DFT results

crystal; system; theory; q_IAO(Au) [e]; mean intrinsic atomic orbital charge per ethylenediamine ligand [e]; partial charge on the most positive H atom from intrinsic atomic orbital analysis [e]
[Au(C₂H₈N₂)₂]³⁺(aq); "square planar, singlet, ligand bound by 4 amine N; ligand, in any protonation state: ethylenediamine"; ωB97M-V/SMD//B3LYP-D4 with no outer waters; 1.34; 0.83; 0.378